Simulation summary

1. Ru at the Σ13 symmetric tilt grain boundary of bcc Mo with boundary plane (510) and tilt axis [001], substituting for Mo 3.0 Å from the boundary plane, one solute atom per 0.76 nm²: DFT-r2SCAN (remark: this method missed its lab check) ΔE_seg (bulk Mo substitutional reference, negative = exothermic segregation) -0.26 eV